DFT results

When tetragonal Ag8Ge (space group I4/mmm) is calculated with r2SCAN, the formation energy is 0.06 eV/atom.
When C14 Laves phase ThMn2 (space group P63/mmc) is calculated with r2SCAN, the elastic constant (C11) is 129 GPa, the elastic constant (C12) is 30.2 GPa, the elastic constant (C13) is 24.1 GPa, the elastic constant (C33) is 133 GPa and the elastic constant (C44) is 45.9 GPa.
We ran r2SCAN on rhombohedral ZrFeCo2 (space group R-3m) and found that its mean Bader charge (Zr) is 1.48 e, its mean Bader charge (Fe) is -0.20 e and its mean Bader charge (Co) is -0.64 e.
When monoclinic Y(SeO4)F (space group C2/m) is calculated with r2SCAN, the electron density of states mass is 1.0 m_e, the effective density of conduction states at 300 K is 2.7e+19 per cm³, the distance to the next conduction band is 0.63 eV, the hole mass is 9.1 m_e, the hole density of states mass is 19 m_e and the effective density of valence states at 300 K is 2e+21 per cm³.